DFT results

formula & symmetry & functional & remark & result \\
\hline
orthorhombic Nb$_{5}$Pt & Cmmm & r²SCAN & - & density of states within about 0.2 eV of the Fermi level 0.767 states/eV per atom \\
monoclinic Sr$_{2}$Ca$_{2}$Pb$_{2}$P$_{2}$BiSb & Cm & rMS-RPBEl & doubtful & hole mass (harmonic mean over directions) 0.645 m_e \\
tetragonal HfPd$_{2}$Cu & P4/mmm & HSE12s & - & density of states within about 0.2 eV of the Fermi level 0.573 states/eV per atom; mean Fermi velocity 4.195 10⁵ m/s \\
orthorhombic PbLaLiSeTe$_{2}$ & Cmcm & HSE06 & - & calculated smallest direct gap 2.207 eV \\